Calculated properties

According to HSE06, the (010) surface of Sc6Zn5Sn (Cmmm) (14.2 Å film) has an average DOS within approximately ±0.2 eV of the Fermi level of 0.763 states/eV per atom.
According to r²SCAN, a (110)-oriented surface of orthorhombic MoPt2Ge3 (Pmc21) (d_slab = 10.1 Å) has an average DOS within approximately ±0.2 eV of the Fermi level of 0.400 states/eV per atom.
According to PBEsol, Hf2MoPd (P4/mmm) has an average DOS within approximately ±0.2 eV of the Fermi level of 0.650 states/eV per atom, an average Fermi velocity of 4.107 10⁵ m/s, an arithmetic mean of the Voigt and Reuss shear moduli of 63.85 GPa, a Hill-averaged Young's modulus of 170.2 GPa, a C11 of 263.4 GPa and a C12 of 136.8 GPa.
At the PBEsol level, a (100)-oriented surface of tetragonal LaBi3 (I4/mmm) (d_slab = 11.8 Å) shows an average DOS within approximately ±0.2 eV of the Fermi level of 0.571 states/eV per atom.
At the HSE06 level, a (110)-oriented surface of L21 ScPd2Al (d_slab = 8.9 Å) (remark: doubtful) shows an average DOS within approximately ±0.2 eV of the Fermi level of 0.423 states/eV per atom.
At the HSE06 level, the (001) surface of Ti6CrGa5 (Immm) (12.0 Å film) shows an average DOS within approximately ±0.2 eV of the Fermi level of 0.757 states/eV per atom.
According to HSE06, the (110) surface of Ti2NbCN2 (I4mm) (4.3 Å film) has an average DOS within approximately ±0.2 eV of the Fermi level of 0.259 states/eV per atom.
At the r2SCAN+SOC level, trigonal CsNa2Bi (P-3m1) shows an average DOS within approximately ±0.2 eV of the Fermi level of 0.062 states/eV per atom.
At the BEEF-vdW level, a (110)-oriented surface of cubic IrRhAl2 (Fm-3m) (d_slab = 10.5 Å) shows an average DOS within approximately ±0.2 eV of the Fermi level of 0.407 states/eV per atom.
At the PBEsol level, a (10-10)-oriented surface of rhombohedral Ti3N (R-3c) (d_slab = 4.4 Å) shows an average DOS within approximately ±0.2 eV of the Fermi level of 0.971 states/eV per atom.
According to PBEsol+SOC, tetragonal EuPtGe3 (I4mm) (remark: doubtful) has an average DOS within approximately ±0.2 eV of the Fermi level of 0.846 states/eV per atom.
According to HISS, hexagonal ZrTa2NbN4 (P-6m2) has an average DOS within approximately ±0.2 eV of the Fermi level of 0.177 states/eV per atom.